Simulation summary

At the LAK on r2SCAN geometries level, a Zn atom (bonded to 4 O at 1.95 to 2.00 Å) in amorphous 2:1:2 indium-gallium-zinc oxide (defect-free, melt-quenched sample 7) (remark: such values missed their lab check; a learned potential made the glass; the sign means little, as η is near 1) shows a ⁶⁷Zn quadrupole coupling C_Q (eQV_zz/h) of 12.7 MHz.
According to ωB97X-D3(BJ), gaseous Sb(tBu)Cl2⁻ (doublet, anion of: (tert-butyl)dichloroantimony) has a Hirshfeld atomic charge of Sb of 0.17 e, a Hirshfeld partial charge of the t-Bu group of -0.30 e, a Hirshfeld charge per Cl atom of -0.43 e, a Hirshfeld N_α − N_β for the Sb atom of 0.79, a stockholder spin population of the tert-butyl ligand of 0.07 and a Hirshfeld spin population on each Cl atom of 0.07.
At the PBE0-D3(BJ) on r2SCAN+rVV10 geometries level, one H2 molecule in a-Y₂O₃ (at one cell's bottleneck, in a ring of 4 Y and 4 O atoms, centred 1 Å from the nearest atom of the undisturbed glass, closest contact H to O 1.61 Å) (remark: not checked against measurements; a learned potential made the glass; bonds of the glass change; for the intact gas, which may also react with the glass) shows a percolation barrier for permeation through the glass, measured from the free gas of 1.35 eV and a migration energy E_m (deepest site to the peak of the lowest-barrier path across the glass) of 1.06 eV.
At the HISS level, H_i defect in amorphous Ga-Sn oxide, cation ratio Ga:Sn = 1:1 (averaged over sites) (remark: a learned potential made the glass; not checked against measurements) shows a lowest one-hop O–O proton transfer barrier, q = +1 of 0.75 eV.